Simulation summary

At the detailed balance with unit sticking on rev-vdW-DF2 level, W(110) with adsorbed WO₂F (remark: this method missed its lab check on binding energies) shows a log10 of the desorption rate constant in s⁻¹ (200 °C) of -36.3, a log10 of the desorption rate constant in s⁻¹ (300 °C) of -26.8 and a log10 of the desorption rate constant in s⁻¹ (400 °C) of -20.1.
At the r2SCAN+rVV10 level, one Co atom on suspended single-layer 1H-WS₂ containing one W vacancy (in its adsorbed configuration) (remark: this method missed its lab check) shows a distance from the sheet's mid-plane of 0.00 Å.
According to r2SCAN, Cr on In's site in wurtzite InN (space group P63mc) has a unpaired electrons (charge +3) of 0.0, a unpaired electrons (charge +2) of 1, a unpaired electrons (charge +1) of 2, a local moment on the Cr atom (charge +2, in its PAW sphere) of 1.02 μB and a local moment on the Cr atom (charge +1, in its PAW sphere) of 1.81 μB.
According to LAK on r2SCAN geometries, an O atom (bonded to 1 In, 1 Ga and 1 Zn; 3.63 Å from the defect) at an O vacancy (charge 0; the missing O was bonded to 2 In and 2 Zn; nearest metals In at 1.4 Å, Zn at 1.8 Å, In at 2.4 Å, Zn at 2.8 Å and In at 3.8 Å) in a-InGaZnO₄ (remark: such values missed their lab check; a learned potential made the glass) has a quadrupole coupling C_Q of ¹⁷O of 4.55 MHz.
At the RPBE//rev-vdW-DF2 level, the reaction MoO(HCl)NCl2* → MoONCl2* + HCl* on Mo/N-terminated β-Mo2N(001) (remark: the surface itself rearranges; only an estimate, as no saddle converged) shows an activation barrier from the adsorbed reactant of 2.83 eV.
At the scalar-relativistic r2SCAN level, a single gas-phase pair of neutral P and Ag atoms (lowest electronic state found, positive when Ag carries the partial positive charge) shows a dipole moment (0.6 Å apart) of 1.03 D, a dipole moment (0.7 Å apart) of 2.34 D, a dipole moment (0.8 Å apart) of 0.87 D, a dipole moment (0.9 Å apart) of 0.76 D, a dipole moment (1 Å apart) of 0.90 D and a dipole moment (1.1 Å apart) of -0.29 D.
At the r2SCAN-D4//ωB97X-D3(BJ) level, the reactant-side complex in the gas-phase protolytic ligand exchange MoCl₄ + (CH₃)₂NNH₂ → Mo(CH₃N(CH₃)NH)Cl₃ + HCl (in the S = 1 spin state) (remark: not checked against measurements) shows an enthalpy at 298 K relative to the separated reactants of -108.3 kJ/mol.
At the r2SCAN+rVV10//rev-vdW-DF2 level, the dissociation of adsorbed CH into C and H adatoms on Mo(110) with 10.7 preadsorbed O atoms per nm² (1.12 nm² of surface per periodic cell) (remark: the same calculation in rev-vdW-DF2 missed its lab check on clean surfaces' barriers; the layer rearranges into a lower form than its reference; the layer has a lower arrangement that the search missed; the layer rearranges into a higher form than its reference, and a lower one may exist) shows a reverse activation barrier from the separately adsorbed products of 1.16 eV.
At the LDA level, wurtzite AlN co-doped with Mg (8.33% of cation sites) and Ge (8.33% of cation sites) (zero stress, one Al₄₀Mg₄Ge₄N₄₈ special quasirandom structure (SQS)) shows a longitudinal sound speed along c at open circuit of 10.31 km/s.
At the DD-r2SCAN level, the oxygen vacancy complexed with tungsten on the hafnium site (V_O–W_Hf) in monoclinic hafnium(IV) oxide (space group P2₁/c) (most stable geometry for each charge state) (remark: the supercell may bias an open shell's anisotropy; not checked against measurements) shows a slope of the formation energy with tensile biaxial strain in the (001) plane (charge +1, Fermi level at the valence band top) of 129 meV/% and a slope of the formation energy with tensile strain under uniaxial stress along [100] (charge +1, Fermi level at the valence band top) of 63 meV/%.
According to r2SCAN+rVV10, monoclinic (P21/c) Hf0.5Zr0.5O2 (clamped to the polar phase's (101) plane at +3% biaxial strain, in its own lowest orientation, one quasi-random Hf16Zr16O64 cell) has a monoclinic angle of 95.6 degrees, a volume per cation site of 33.22 Å³ and a mean in-plane stress (positive if tensile) of -7.6 GPa.
According to r2SCAN+rVV10, a neutral In atom on Al's site in H-covered AlN(0001)-2×2 with N adatoms (calculated in a cell of 1.00 square nanometers) (remark: its k-points omit Γ, so the gap may be too wide) has a highest occupied level of the slab (with In in the third atomic layer, relative to vacuum) of -6.32 eV, a lowest unoccupied level of the slab (with In in the third atomic layer, relative to vacuum) of -2.23 eV, a highest occupied level of the slab (with In in the fifth atomic layer, relative to vacuum) of -6.33 eV and a lowest unoccupied level of the slab (with In in the fifth atomic layer, relative to vacuum) of -2.02 eV.
According to rev-vdW-DF2 with HSE06 band edges, tin on the aluminum site (Sn_Al) in rhombohedral lanthanum aluminium oxide (space group R-3c) (using elemental reference phases for the atomic chemical potentials) (remark: not checked against measurements) has a formation energy with Fermi level in mid gap of 5.18 eV and a most stable charge with Fermi level in mid gap of 1 e.
At the r2SCAN level, an isolated [10-10] nanowire with a diameter of 0.95 nm, made of osmium (space group P6₃/mmc) (periodic cell of 24 atoms, current parallel to the wire, at 300 K) (remark: not checked against measurements; magnetic here, unlike the bulk, perhaps spuriously; functionals differ widely on its moments) shows a ballistic conductance (Fermi level shifted by -0.2 eV) of 6.58 G₀, a ballistic conductance (Fermi level shifted by -0.1 eV) of 6.09 G₀, a ballistic conductance (Fermi level shifted by +0.1 eV) of 5.35 G₀ and a ballistic conductance (Fermi level shifted by +0.2 eV) of 6.00 G₀.
According to RPBE//r2SCAN+rVV10, the etch step *RuF + *F → RuF2(g) (the Ru is an adatom, and takes F from the terrace) on Ru(0001) bearing 1.0 terrace F per nm² (simulation cell with a 1.01 nm² cross-section parallel to the surface) (remark: not checked against measurements; a higher saddle may lie on the way) has an activation barrier of 0.53 eV and a reverse barrier (from the adsorbed products) of 0.19 eV.
According to PBE0-D3(BJ), the gas-phase reaction AsHMe2 → AsMe2 + H has a As-H distance to the leaving ligand in the reactant of 1.523 Å, a total Wiberg-Mayer bond order to the leaving ligand of 0.97, a relaxed force constant of the bond that breaks of 274 N/m, a Bader charge on the leaving ligand in the reactant of -0.30 e and an electronic dissociation energy to unrelaxed fragments of 312 kJ/mol.